Simulation summary

We ran ωB97M-V//ωB97X-D3(BJ) on gaseous W(N(CH3)2)Br4 and found that its ground-state spin multiplicity is 2.
When gaseous Cr(CO)4(CNMe)⁺ (cation of: tetracarbonyl(methyl isocyanide)chromium) is calculated with ωB97M-V//ωB97X-D3(BJ) (remark: a ground state's spin is unsure), the ground-state spin multiplicity is 4.
We ran ωB97M-V//ωB97X-D3(BJ) on gaseous Cr(CO)5(NH3)⁻ (in loosely held pieces, anion of: amminepentacarbonylchromium) and found that its ground-state spin multiplicity is 2.